Calculated properties

Si(001)-2×1 with all other surface sites capped by H, band of the Sb-H stretch of SbH2 bonded to Ge (2 modes per cell) at the reacting site after the step SbH3(g) → SbH2* + H* (at the two atoms of one dimer (bare Ge and bare Ge)), computational cell 2.4 nm² in area | rev-vdW-DF2 (remark: the product may have lower forms) | average bond length for the stretching mode: 1.741 angstrom
β-Si3N4(0001) with 6.0 NH2 and 6.0 NH per nm², band of the antisymmetric N-C stretch of CH3 bonded to N (mixed with the skeletal bend at Si bonded to C and three N; 2 modes per cell) at the reacting site after the step N-H* + SiMe2(NMe2)2 → N-SiMe(NMe2)2* + CH4, 1.5 nm² cell | DFT (PBEsol) (remark: the product may have lower forms) | average bond length for the stretching mode: 1.444 angstrom
α-cristobalite SiO2(101) with a surface NH2 density of 4.9 nm⁻², band of the symmetric N-H stretch of NH2 bonded to Si (4 modes per cell) at the reacting site after the step N-H* + HfCl4 → N-HfCl3* + HCl, computational cell 1.6 nm² in area | DFT (PBEsol) (remark: one of several forms of this termination; the product may have lower forms) | average bond length for the stretching mode: 1.026 angstrom